Ni₃Cu₂Ag₃Sn₄ (No. 10); DFT-PBE; avg. distance from Cu to its 12 NNs: 2.854 Å
PtCoCuNi₅ (No. 24); DFT-PBE; avg. distance from Cu to its 12 NNs: 2.553 Å